DFT results

Crystal & Space group & System & Functional & Remark & Result \\
\hline
KLuF₄ & R3̄m, #166 & - & HSE06@PBE & - & theoretical maximum bandgap in the neighbourhood of the Fermi energy 9.562 eV; theoretical highest occupied to lowest unoccupied eigenvalue gap 9.562 eV \\
HfZrSi2O8 & I-4m2 & Bi substituting for Si (site 1 of 2), 1 in 6 & RPBE & - & total magnetization of the cell 1 Bohr magnetons; highest spin moment of any atom 0.288 Bohr magnetons \\
In$_{4}$Te$_{2}$SeS & P3m1, trigonal & neutral In antisite on the Se site, 32-atom supercell & DFT-LDA & doubtful: the moment doesn't fit the electron count, so bands are partly filled on this k-mesh & total magnetization of the cell 0.553 Bohr magnetons; highest spin moment of any atom 0.140 Bohr magnetons \\
Ni$_{2}$In$_{3}$ (0001) & P-3m1, trigonal & 15.7 Å thick film & DFT-LDA & - & D(E) averaged from about 0.2 eV below to about 0.2 eV above E$_{F}$ 0.346 states/eV per atom \\